First-principles data

NiGa2Te4 in P-42m by PET-OMat-S (machine-learned potential) -> bulk modulus 31 GPa
CGePbSn in No. 25 by PET-OMat-S (machine-learned potential) -> bulk modulus 51 GPa
Zr2GeO6 in P-3m1 by rigid-ion Morse (force field) -> bulk modulus 290 GPa
NiRuSi₂ in No. 26 by PET-OMat-S (machine-learned potential) -> bulk modulus 191 GPa
Co3PtSi4 in R3 by GFN1-xTB (tight binding) -> bulk modulus 146 GPa
L12 NiAu3 in Pm-3m by PET-OMat-S (machine-learned potential) -> bulk modulus 147 GPa
CSi5 in P3m1 by PBEsol -> bulk modulus 102 GPa
GaSb, on the lattice of InSb by LDA -> bulk modulus 18 GPa [measured: GaSb (6-coordinate): bulk modulus = 58.8 GPa (high-pressure phase)]
B₆NSb₅ in No. 157 by MACE-MPA-0+D3(BJ) (machine-learned potential) -> bulk modulus 115 GPa
ReSSe in No. 186 by PBE+D3(BJ) -> bulk modulus 56 GPa
AgCl₂Na in No. 166 by PET-OMat-S (machine-learned potential) -> bulk modulus 32 GPa
GaN₂Sc in No. 123, on the lattice of ScInN2 by PBEsol -> bulk modulus 112 GPa
Mn6IrFeN2 in Fm-3m by SevenNet-l3i5 (machine-learned potential) -> bulk modulus 129 GPa
rock-salt TaC in Fm-3m by PBE -> bulk modulus 327 GPa [measured: bulk modulus = 330 GPa]
CSi₇ in No. 215 by MACE-MPA-0 (machine-learned potential) -> bulk modulus 81 GPa
C in R-3 by non-SCC DFTB (tight binding) -> bulk modulus 348 GPa [measured: C (diamond, Fd-3m): bulk modulus = 442 GPa (isothermal)]
Ga₂PSb in No. 115, on the lattice of In2PSb by MACE-MPA-0 (machine-learned potential) -> bulk modulus 16 GPa
In2GaSb3 in I-4m2 by MACE-MPA-0 (machine-learned potential) -> bulk modulus 44 GPa
Bi₃SbZn₄ in No. 187 by MACE-MPA-0 (machine-learned potential) -> bulk modulus 50 GPa
MoRe3S4Te4 in R3m by SevenNet-l3i5 (machine-learned potential) -> bulk modulus 48 GPa
AuCdSn₂ in No. 164 by PET-OMat-S (machine-learned potential) -> bulk modulus 42 GPa
CdSe₄Zn₃ in No. 215 by MACE-MPA-0+D3(BJ) (machine-learned potential) -> bulk modulus 59 GPa
FeNi₆V in No. 225 by PET-OMat-S (machine-learned potential) -> bulk modulus 196 GPa
AgCrTe₂ in No. 164 by PET-OMat-S (machine-learned potential) -> bulk modulus 57 GPa
GeSi in No. 225 by r2SCAN -> bulk modulus 90 GPa
O₇TeZn₄ in No. 216 by PBEsol -> bulk modulus 135 GPa
AlCuGa in No. 216 by PBE -> bulk modulus 86 GPa
w-BN in P63mc by PBEsol -> bulk modulus 385 GPa [measured: bulk modulus = 375 GPa (wurtzite)]
Cr₂MnO₆Ti in No. 146 by PET-OMat-S (machine-learned potential) -> bulk modulus 174 GPa
CCd₄Cl₄ in No. 139 by SevenNet-l3i5 (machine-learned potential) -> bulk modulus 60 GPa
Bi₂KNaO₆ in No. 146 by SevenNet-0 (machine-learned potential) -> bulk modulus 49 GPa
CoAgCu in P3m1 by MACE-MPA-0 (machine-learned potential) (remark: not the ground state) -> bulk modulus 123 GPa